First-principles data

| Compound | Space group | System | Method | Result |
|---|---|---|---|---|
| HfCo₂NiSi₅ | P3m1 | neutral Si-site vacancy (V_{Si}) (site 4 of 5), supercell size: 36 atoms | optB86b-vdW | density of electronic states g(E) within roughly 0.4 eV on either side of the Fermi level 0.359 states/eV per atom |
| LaYCo₂ | Amm2 | neutral Co-on-Y antisite defect (Co_{Y}), supercell size: 28 atoms | r2SCAN | density of electronic states g(E) within roughly 0.4 eV on either side of the Fermi level 0.867 states/eV per atom; spin polarization ratio near the Fermi energy -23.40 %; total magnetization of the cell 13.81 μB; maximum site-projected spin moment 2.059 μB |